Calculated properties

1. Hf2S(10-12) (P63/mmc) with a Ta5B6(010) (Cmmm) overlayer: r2SCAN+rVV10 closest atomic contact across the interface 2.27 Å
2. AlSb(100) (F-43m) with a TiAlN2(001) (P4/mmm) [rock salt (100)] overlayer: r2SCAN+rVV10 closest atomic contact across the interface 2.02 Å, interfacial dipole shift -2.51 eV
3. Pnma Ir3Si4(100) on Imma Zn2SnO4(011) [spinel (111)]: r2SCAN+rVV10 closest atomic contact across the interface 1.64 Å, interfacial dipole shift -0.53 eV
4. RbPrSe2(10-14) (R-3m) with an YPt2(110) (Fd-3m) overlayer: r2SCAN+rVV10 closest atomic contact across the interface 2.48 Å, interfacial dipole shift 1.32 eV
5. TiO2(101) (P42/mnm) with a Pt3Ge(101) (I4/mcm) overlayer: r2SCAN+rVV10 closest atomic contact across the interface 1.90 Å, interfacial dipole shift 0.66 eV
6. Rb2SnCl6(111) (Fm-3m) with a Zr3Al3C5(0001) (P63/mmc) overlayer: r2SCAN+rVV10 closest atomic contact across the interface 2.17 Å, interfacial dipole shift -1.00 eV
7. WS2(0001) (P63/mmc) with an Y4C5(010) (Pbam) overlayer: r2SCAN+rVV10 closest atomic contact across the interface 2.68 Å, interfacial dipole shift -1.30 eV
8. P-3m1 Ta2C(01-11) on I-42d SiO2(100): r2SCAN+rVV10 closest atomic contact across the interface 1.91 Å
9. Bi2Sn2O7(110) (Fd-3m) with a TmIn3(110) (Pm-3m) overlayer: r2SCAN+rVV10 closest atomic contact across the interface 2.02 Å, interfacial dipole shift -0.64 eV
10. C2/m NbSb2(10-1) on P42/mnm Bi2MgO6(101): r2SCAN+rVV10 closest atomic contact across the interface 1.79 Å, interfacial dipole shift -1.65 eV
11. NdRhO3(100) (Pnma) with a ZrW2(110) (Fd-3m) overlayer: r2SCAN+rVV10 closest atomic contact across the interface 1.96 Å, interfacial dipole shift -1.41 eV
12. InGa3N4(010) (Cm) [wurtzite (11-20)] with a LaB6(111) (Pm-3m) overlayer: r2SCAN+rVV10 closest atomic contact across the interface 1.54 Å, interfacial dipole shift -0.16 eV
13. InN(10-10) (P63mc) with a WN(10-10) (P-6m2) overlayer: r2SCAN+rVV10 closest atomic contact across the interface 1.88 Å, interfacial dipole shift 1.00 eV
14. Fm-3m Ca(111) on P63/mmc BN(0001): r2SCAN+rVV10 closest atomic contact across the interface 3.89 Å, interfacial dipole shift 0.79 eV
15. Co2Si(101) (Pnma) with a FePd(100) (P4/mmm) overlayer: r2SCAN+rVV10 closest atomic contact across the interface 2.29 Å, contact potential difference -1.04 eV
16. Cmcm BaPd(010) on I4/mmm CaO2(001): r2SCAN+rVV10 closest atomic contact across the interface 2.04 Å, interfacial dipole shift -0.98 eV